Computed values

Compound, Case, Functional, Remark, Result
"Ti(NMe2)4 adsorbed on Si0.5Ge0.5(100), with OH on each dimer's Si and H on its Ge, on alternate sides of the row", "non-dissociative adsorption, θ = 0.82 nm⁻²", HSE06-D3//r²SCAN+rVV10, not checked against measurements; one random arrangement of the alloy, binding energy to the surface (negative if bound) -1.05 eV
a-In–Ga–Zn–O with cation ratio In:Ga:Zn = 2:1:3, "Zn atom (bonded to 4 O; 3.34 Å from the defect) at an O vacancy with one H 3.6 Å away (charge -1; as H on metal; the missing O was bonded to 1 In, 2 Ga and 1 Zn; the metals nearest to the vacant site are Ga at 1.3 Å, In at 1.7 Å, Zn at 2.7 Å, Ga at 3.1 Å and Zn at 3.3 Å)", r²SCAN, "not checked against measurements; a learned potential made the glass; metals trap two of the electrons, and in HSE06 such forms are almost never as stable as charge +1; without the cell's charged background, about 0.2 eV higher per unit of positive charge; with the core hole its sign may differ", initial-state Zn 1s core-level shift (CLS) from the mean Zn binding energy in the defect-free film -0.28 eV; initial-state Zn 1s core-level binding energy shift relative to the same atom in the defect-free structure -0.15 eV